DFT results

RPBE//rev-vdW-DF2 predicts that the decomposition of chemisorbed or physisorbed CH₂NH₂ to surface-bound CH₂NH and H on Ni/Si-terminated NiSi(111) has an activation energy (Ea) relative to the adsorbed reactant state of 0.79 eV. r2SCAN+rVV10 gives the Rh_n cluster (n = 2) adsorbed on a 1T-phase PtSe₂ monolayer (lowest in energy among the flat-lying isomers) a minimum Rh–Rh distance within the cluster of 2.91 Å, a nearest-neighbour distance to surface Se of 2.33 Å, a Q_Bader of the cluster of 0.25 e, a sum of the Hirshfeld spin moments of the cluster atoms of 1.6 Bohr magnetons and a cluster–support adhesion energy, E_adh (gas-phase cluster fixed in the adsorbed geometry as reference, positive for binding) of 4.79 eV. CCSD(T)//ωB97X-D3(BJ) predicts that the gas-phase dissociative ionization e⁻ + AsOCl → AsO⁺ + Cl + 2 e⁻ (remark: not checked against measurements) has an Eth (thermochemical, 0 K) of 11.65 eV. r2SCAN+rVV10 gives a freestanding Hf₀.₅Zr₀.₅O₂ membrane with (112) faces and 8 cation layers, derived from the tetragonal P42/nmc polymorph (indices defined for lattice constants 3.6, 3.6, 5.2 Å, hafnium and zirconium occupying alternate planes, double-sided adsorption with 1 HF per side in a 37 Å² cell) (remark: not checked against measurements; it may have no barrier to the lower form; sensitive to the arrangement of H; only metastable) an interlayer spacing between cation layers 1 and 2 (numbered from the surface with the higher vacuum level) of 1.657 Å, an interlayer spacing between cation layers 2 and 3 (numbered from the surface with the higher vacuum level) of 1.891 Å, an interlayer spacing between cation layers 3 and 4 (numbered from the surface with the higher vacuum level) of 1.812 Å, an interlayer spacing between cation layers 4 and 5 (numbered from the surface with the higher vacuum level) of 1.807 Å, an interlayer spacing between cation layers 5 and 6 (numbered from the surface with the higher vacuum level) of 1.811 Å and an interlayer spacing between cation layers 6 and 7 (numbered from the surface with the higher vacuum level) of 1.871 Å. DFT-r2SCAN gives the jump of one host Si atom into a neighboring Si vacancy in Pt2Si in I4/mmm (4.08 Å jump with fractional vector -0.5, 0.5, -0.5) (remark: not checked against measurements; the jump passes through an intermediate minimum) a migration barrier of 3.88 eV. DFT-r2SCAN predicts that an O atom (bonded to 2 In and 2 Zn; 3.00 Å from the defect) at interstitial H (charge +1; as a hydroxyl; nearest metals Zn at 2.4 Å, Zn at 2.5 Å, In at 2.6 Å, In at 2.7 Å and In at 2.9 Å) in a-InZnO (In:Zn = 2:1) (remark: not checked against measurements; a learned potential made the glass; without the cell's charged background, about 0.2 eV higher per unit of positive charge; with the core hole its sign may differ) has an initial-state chemical shift of the O 1s binding energy from its mean in the defect-free film of 0.15 eV and an initial-state O 1s core-level shift (CLS) from the same atom's binding energy in the pristine structure of 0.11 eV. DFT-r2SCAN predicts that an O atom (bonded to 1 In, 1 Ga and 1 Zn; 3.36 Å from the defect) at interstitial H (charge +1; as a hydroxyl; nearest metals Ga at 2.3 Å, Ga at 2.5 Å, Ga at 2.6 Å, In at 2.7 Å and In at 3.5 Å) in amorphous indium gallium zinc oxide with an atomic ratio of In:Ga:Zn = 2:2:1 (remark: not checked against measurements; a learned potential made the glass; includes a lasting rearrangement of the glass; without the cell's charged background, about 0.2 eV higher per unit of positive charge; with the core hole its sign may differ) has an initial-state chemical shift of the O 1s binding energy from its mean in the defect-free film of 0.02 eV and an initial-state O 1s core-level shift (CLS) from the same atom's binding energy in the pristine structure of 0.10 eV. r2SCAN+rVV10//rev-vdW-DF2 gives the CH₃CH(CH₂)CH₃ detachment step on Al–Co-terminated CoAl(110) (Al(CH₃CH(CH₂)CH₃)2(acac)* → Al(CH₃CH(CH₂)CH₃)(acac)* + CH₃CH(CH₂)CH₃*) (acac: acetylacetonate) (remark: the same calculation in rev-vdW-DF2 missed its lab check; the program warned about an electronic state; an earlier saddle may be higher; the slab's lower magnetic state isn't used) an activation energy (Ea) relative to the adsorbed reactant state of 0.71 eV and an apparent activation energy relative to the gas-phase reactant of -1.65 eV.